[r2SCAN meta-GGA] Ru (ruthenium), uniaxial strain ε = +2% along [1-100]: density of states within about 0.2 eV of the Fermi level = 0.784 states/eV per atom, mean Fermi velocity = 6.665 10⁵ m/s, energy relative to the unstrained cell = 8.345 meV/atom, uniaxial stress, positive in tension = 9.800 GPa
[WC] NiNb2 [I4/mcm], +2.4% biaxial strain parallel to (100), zero out-of-plane strain: density of states within about 0.2 eV of the Fermi level = 1.243 states/eV per atom
[r2SCAN meta-GGA] AgTi6Ge [P-6m2], in the unit cell of Ti6AgSn (remark: doubtful: the average over energy may be far from the value at the Fermi level itself, and can even change the other way): density of states within about 0.2 eV of the Fermi level = 1.114 states/eV per atom
[r2SCAN meta-GGA] MoNb2Sc [Immm]: density of states within about 0.2 eV of the Fermi level = 1.236 states/eV per atom, mean Fermi velocity = 3.575 10⁵ m/s, Drude plasma energy (mean over directions) = 5.519 eV, resistivity times mean free path, ρλ (mean over directions) = 6.998 10⁻¹⁶ Ω m²